Within r2SCAN, MgBe13 [Fm-3c] is found to have a theoretical electronic band gap of 0.00 eV. Ba3Bi4O12 [Im-3m] was studied in r2SCAN, where its theoretical electronic band gap equals 0.00 eV. Within r2SCAN+rVV10, Cs2SnSe3 [C2/m] is found to have a theoretical electronic band gap of 2.23 eV. galaxite (MnAl2O4) was studied in HSE06, where its theoretical electronic band gap equals 4.62 eV. FeAlO3 [R-3] was studied in r2SCAN, where its theoretical electronic band gap equals 1.59 eV. Ag2ZnSiSe2S2 [C2] was studied in r2SCAN, where its theoretical electronic band gap equals 1.25 eV. MgZn2Se3 [Cmc21] was studied in r2SCAN+rVV10, where its theoretical electronic band gap equals 2.42 eV. CsLaZnTe3 [Cmcm] was studied in an optimally tuned hybrid with spin-orbit coupling, where its theoretical electronic band gap equals 2.58 eV. Experiment gives it a band gap of 2.12 eV (orthorhombic, approximate). Within TASK, Ca4TiN4 [P-1] is found to have a theoretical electronic band gap of 3.05 eV. Ta3Mo5 [Immm] was studied in r2SCAN, where its theoretical electronic band gap equals 0.00 eV. Y2Se5 [Cmcm] was studied in r2SCAN+rVV10, where its theoretical electronic band gap equals 0.00 eV. CuIn2PSe2 [I-4m2] was studied in HSE06, where its theoretical electronic band gap equals 0.82 eV.